First-principles data

ωB97M-V//ωB97X-D3(BJ) gives the gas-phase dissociation Cu(acac)(py)⁻ → Cu(py)⁻ (as loosely held pieces) + acac (acac: acetylacetonato, py: pyridine) (remark: not checked against measurements) a dissociation energy at 0 K of 3.66 eV.

PBE0-D3(BJ)/SMD//B3LYP-D4 gives the aqueous-phase oxidation of SiH(OH)2-GeH3 (a cluster representing SiGe) at the Si-Ge bond by the ClO⁻ ion (3 additional explicit water molecules, 1 M etchant, stepwise oxidation) (remark: this method missed its lab check; the change with temperature is unreliable; only the oxidant's O transfer was searched, and its Cl transfer may be much faster; ωB97M-V's barriers for Ge and SiGe are far above those from measured etch rates) a log10 of the Eyring rate per bond in s⁻¹ (80 °C, 1 mol/L of etchant) of 5.8.